Within DFT-PBEsol, the (010) surface of LiAsSe2 (space group Cc) (8.1 Å film) is found to have a ⟨d_NN⟩ of 2.436 Å, a film thickness t from the outermost nuclear positions of 5.539 Å and a shortest interatomic distance of 2.321 Å.
a (10-10)-oriented wurtzite magnesium telluride surface (film thickness 12.0 Å) was studied in DFT-PBE, where its ⟨d_NN⟩ equals 2.762 Å, its film thickness t from the outermost nuclear positions equals 9.809 Å and its shortest interatomic distance equals 2.685 Å.
Within DFT-PBE, a (10-10) thin film of PtSb (roughly 11 Å in thickness, outermost Sb sites occupied by Sn) is found to have a ⟨d_NN⟩ of 2.738 Å, a thickness between the outermost atoms of 9.405 Å and a distance from a substituent to the closest unsubstituted atom of the slab of 2.798 Å.
Within DFT-PBE, a (10-10)-oriented NiAs-type nickel antimonide surface (film thickness 13.7 Å) is found to have a ⟨d_NN⟩ of 2.567 Å, a film thickness t from the outermost nuclear positions of 12.37 Å and a shortest interatomic distance of 2.518 Å.
The (010) surface of SnSi2CGe2 (space group Cm) (3.7 Å film) was studied in DFT-PBE, where its ⟨d_NN⟩ equals 2.070 Å, its film thickness t from the outermost nuclear positions equals 3.131 Å and its shortest interatomic distance equals 1.795 Å.
Within DFT-PBEsol, the (100) surface of RuCuAl4 (space group I422) (5.9 Å film) is found to have a ⟨d_NN⟩ of 2.489 Å, a film thickness t from the outermost nuclear positions of 4.636 Å and a shortest interatomic distance of 2.471 Å.
a (11-20)-oriented MoTiN surface (space group P3m1) (film thickness 7.5 Å) was studied in DFT-PBEsol, where its ⟨d_NN⟩ equals 2.010 Å, its film thickness t from the outermost nuclear positions equals 6.018 Å and its shortest interatomic distance equals 1.917 Å.
a (001)-oriented theta-aluminium oxide surface (film thickness 22.0 Å) was studied in DFT-PBE, where its ⟨d_NN⟩ equals 1.789 Å, its film thickness t from the outermost nuclear positions equals 20.93 Å and its shortest interatomic distance equals 1.716 Å.